Simulation summary

fluorine interstitial in the subsurface region of tetragonal WSi₂(112) (Si-terminated), 4 F adatoms per cell (4.8 nm⁻²), the most weakly bound one moved to its preferred subsurface site no deeper than 2.15 Å while the rest remain adsorbed
functional: rev-vdW-DF2
remark: a host atom moved far off its site
largest displacement of a host atom (in the cell, from all its F atoms together): 1.27 Å
strain energy of the host lattice (in the cell, from all its F atoms together): 1.92 eV

subsurface O interstitial at the Si-terminated TaSi₂(101̄2) surface, 10 O adatoms per cell (9.8 nm⁻²), the most weakly bound one moved to its preferred subsurface site no deeper than 2.15 Å while the rest remain adsorbed
functional: rev-vdW-DF2
largest displacement of a host atom (in the cell, from all its O atoms together): 1.34 Å
strain energy of the host lattice (in the cell, from all its O atoms together): 6.18 eV